Computed values

[r2SCAN on HSE06 geometries] diamond cubic Si [Fd-3m], interstitial N next to interstitial O, charge 0, spin 1/2, about Cs symmetry, nucleus: Si with 1 N at 1.72 Å and 2 Si at 2.29 Å, with the most spin (remark: this charge is never the stable one): net spin on the atom (in its Voronoi cell) = 0.417 electrons